{"compound": "Sr2LaFe3O9 (strontium lanthanum iron oxide)", "space_group": "P-3m1", "system": "V_Fe^{0} (site 1 of 2), pure-element reservoirs, 45-atom supercell", "method": "r2SCAN+rVV10", "defect formation energy [eV]": 4.49}